Simulation summary

- OsO3 [Pm-3m], H substituting for O, 1 in 24: DFT (PBEsol) (remark: doubtful: it includes the strain energy of another functional's geometry) energy of substitution 2.42 eV
- PdNi [P-6m2], Au substituting for Ni, 1 in 18: DFT (PBEsol) energy of substitution -0.08 eV
- ordered Sc0.75In0.25N [Cmmm], O_N (next to 2 In and 4 Sc), 1 out of 16: SevenNet-0 (machine-learned potential) energy of substitution -2.64 eV
- sillimanite (Al2SiO5), F_O (next to 1 Si), 1 out of 20: r2SCAN meta-GGA energy of substitution 4.26 eV
- YRu3B2 [P6/mmm], Ti_Y, 1 out of 6: PET-OMat-S (machine-learned potential) energy of substitution 0.62 eV
- In3GaO6 [R3], W substituting for In (site 3 of 3), 1 in 12: DFT (PBEsol) energy of substitution 1.74 eV
- In3GaAl3As7 [Cm], S substituting for As (site 3 of 7), 1 in 21: DFT-LDA (remark: doubtful: it includes the strain energy of another functional's geometry) energy of substitution -0.09 eV
- Sb4SeTe5 [P2/m], P substituting for Se, 1 in 4: r2SCAN+D3(BJ) (remark: doubtful) energy of substitution 1.21 eV
- rock salt PbS, P_S, 1 out of 16: PET-OMat-S (machine-learned potential) energy of substitution 1.62 eV
- Pt3TeS3Se2 [Cm], In_Pt (next to 3 S, 1 Se and 2 Te), 1 out of 9: r2SCAN meta-GGA (remark: doubtful: it includes the strain energy of another functional's geometry) energy of substitution 0.02 eV
- Zn2TiO4 [P4322], Zr substituting for Ti, 1 in 4: DFT-LDA (remark: doubtful: it includes the strain energy of another functional's geometry) energy of substitution -0.45 eV
- Ti2ReRu [Fm-3m], W_Re, 1 out of 8: optB88-vdW (remark: doubtful: it includes the strain energy of another functional's geometry) energy of substitution 1.13 eV
- anti-CdI2-type Ta2C, O_C, 1 out of 9: r2SCAN meta-GGA energy of substitution -1.16 eV
- SnGe [R-3m], Sb substituting for Sn, 1 in 14: MACE-MPA-0 (machine-learned potential) energy of substitution 0.08 eV
- GeBi2Sb2Te7 [P3m1], As_Te (site 2 of 7), 1 out of 21: DFT-LDA (remark: doubtful: it includes the strain energy of another functional's geometry) energy of substitution 0.70 eV
- NaFeO2 [C2/m], Zn_Na, 1 out of 8: DFT (PBE) energy of substitution 1.17 eV
- BaFe2TiO6 [R3], Nb_Ti, 1 out of 4: DFT (PBE) energy of substitution 0.43 eV
- ScPb2TaO6 [Amm2], Sb_Pb, 1 out of 6: DFT-LDA (remark: doubtful: it includes the strain energy of another functional's geometry) energy of substitution 1.52 eV
- ordered CdSe0.5Te0.5 [P3m1], P_Te, 1 out of 9: DFT-LDA energy of substitution 1.33 eV
- YTaW4 [F-43m], Zr substituting for Ta, 1 in 4: DFT (PBE) (remark: doubtful: it includes the strain energy of another functional's geometry) energy of substitution -0.43 eV
- In2GaAl3N6 [P3m1], S_N (site 4 of 6), 1 out of 18: MACE-MPA-0 (machine-learned potential) energy of substitution 0.97 eV
- ordered Sc0.6In0.4N [C2/m], Ca_Sc (site 1 of 2), 1 out of 9: PET-OMat-S (machine-learned potential) energy of substitution 2.41 eV
- Ga2Te5 [I4/m], Ge_Ga, 1 out of 8: DFT-LDA energy of substitution 1.15 eV
- TiPtSe4 [P-3m1], S substituting for Se (next to 3 Ti), 1 in 16: PBE+D3(BJ) energy of substitution -0.36 eV